Computed values

Calculations on a loss peak (mostly the P-H stretch of PH bonded to Ga, In and P) in the infrared difference spectrum (after less before, reacting groups only, field normal to the surface, 20 cm-1 line width) of the step Zn(CH3)2(g) + H* → ZnCH3* + CH4(g) (at a surface P atom; with one H on each dimer) on H-covered In0.5Ga0.5P(001)-2×2 (1.3 nm² cell) with r2SCAN+rVV10 (remark: the product may have lower forms) yield a harmonic vibrational frequency of 2398 cm⁻¹.

With rev-vdW-DF2, we obtain for H2O adsorbed on Ir(211) precovered with 1.8 CH2CHCH2 per nm² (1.09 nm² cell) a d(O_ads–Ir_surf), shortest of 2.30 Å and a longest O-H bond length in the adsorbate of 0.99 Å.

With r2SCAN meta-GGA, we obtain for BP (F-43m) with 3.12% of the P atoms replaced by Te (1.3×10²¹ cm⁻³) (periodic array of neutral dopants, at the undoped r2SCAN lattice, no spin-orbit coupling) (remark: not checked against measurements) an εF − εc for the undoped host with a jellium background at matched electron concentration of 0.305 eV.

With DFT (PBEsol), we obtain for indium at the Σ7 (111) twist boundary in face-centered cubic copper (one solute atom per 1.16 nm²) (remark: the same calculation in r2SCAN missed its lab check) a minimum segregation energy over all sites, relative to a substitutional site in bulk Cu (negative if bound) of -0.27 eV.

Calculations on Ni(CH2CHCH2)* + H* → Ni* + CH3CHCH2* on an Al-terminated NiAl(100) slab with rev-vdW-DF2 (remark: this method missed its lab check; a lower minimum lies just before the saddle) yield an energy barrier measured from the isolated adsorbed reactants of 1.36 eV.

With r2SCAN+rVV10, we obtain for WCl5 adsorbed on fluorinated rutile TiO2(110), with 5.2 terminal F and 5.2 bridging F per nm² (coverage 0.87 per nm², intact) (remark: not checked against measurements; a self-trapped state could be lower; the gap nearly closes, so it's sensitive to the cell and method; depends on the slab's thickness; the surface is metastable, as it has a lower form) an adsorption energy, negative when adsorption is favourable of -1.24 eV.

Calculations on a Ga atom (neighbours O at 1.82, 1.83, 1.85 and 1.88 Å; nearest metal Zn at 2.76 Å; 3.68 Å from the defect) at interstitial H (charge +1; as a hydroxyl; nearest metals Ga at 2.4 Å, Ga at 2.4 Å, Zn at 2.4 Å, Ga at 2.8 Å and Zn at 3.1 Å) in amorphous In-Ga-Zn-O (In:Ga:Zn = 1:4:1) with r2SCAN meta-GGA (remark: not checked against measurements; a learned potential made the glass; without the cell's charged background, about 0.2 eV higher per unit of positive charge; with the core hole its sign may differ) yield a ΔEB(Ga 1s, initial state) with respect to the pristine-film Ga average of 0.22 eV and a ΔEB(Ga 1s, initial state) with respect to the same site in the defect-free cell of 0.32 eV.

With r2SCAN+rVV10//rev-vdW-DF2, we obtain for CH3OH* → CH3* + OH* over Mo(110) precovered with acetylacetonate at 2.3 nm⁻² (1.75 nm² cell, acac: acetylacetonate) (remark: the same calculation in rev-vdW-DF2 missed its lab check on clean surfaces' barriers; the layer has a lower arrangement that the search missed; the barrier may be too low, as DFT didn't follow the whole path) a transition-state energy relative to the adsorbed reactant of 1.13 eV and an apparent activation energy relative to the gas-phase reactant of 0.04 eV.

With r2SCAN+rVV10, we obtain for the band of the O-H stretch of hydrogen-bonded OH bonded to Hf (one mode per cell) at the reacting site before the step O-H* + HfCl4 → O-HfCl3* + HCl on a-HfO2 terminated by OH at an areal density of 6.7 nm⁻² (1.2 nm² cell) (remark: such values missed their lab check in r2SCAN+rVV10; one small patch, and a learned potential made the glass) a harmonic vibrational frequency of 3646 cm⁻¹ and a harmonic frequency with H replaced by D of 2655 cm⁻¹.

With rev-vdW-DF2, we obtain for the band of the bend of OH bonded to Si (mixed with the motion of the slab's own bonds; the 3rd highest in wavenumber of 3 such; one mode per cell) at the reacting site before the step O-H* + SiMe3(NEt2) → O-SiMe2(NEt2)* + CH4 on a-SiO2 terminated by OH at an areal density of 4.1 nm⁻² (1.5 nm² cell) (remark: not checked against measurements; one small patch, and a learned potential made the glass; less sure, as it couples to atoms that were held) an IR intensity per cell with the field normal to the surface of 15 km/mol.

Calculations on the Ge-Ta pair (GeZr–TaZr) in m-zirconium oxide (charge 0, spin 1/2, about C1 symmetry) with PBEsol on HSE06 geometries (remark: this charge is never the stable one) yield a total spin population on the Ge atoms of 0.42 electrons, a total spin population on the O atoms of 0.49 electrons, a total spin population on the Ta atoms of 0.01 electrons and a total spin population on the Zr atoms of 0.07 electrons.

Calculations on gaseous SnH3(NHMe) (name: trihydrido(methylamido)tin) with binary-encounter-Bethe (BEB) theory on G0W0 levels//ωB97X-D3(BJ) (remark: not checked against measurements) yield a total cross section for ionization by electron impact at 10 eV of 0.154 Å², a total cross section for ionization by electron impact at 12 eV of 0.505 Å², a total cross section for ionization by electron impact at 15 eV of 1.95 Å², a total cross section for ionization by electron impact at 20 eV of 4.65 Å², a total cross section for ionization by electron impact at 30 eV of 8.24 Å² and a total cross section for ionization by electron impact at 50 eV of 10.7 Å².